First-principles data

Mo2CrMn in Fm-3m, #225 by SOGGA11 → bulk modulus B0 234 GPa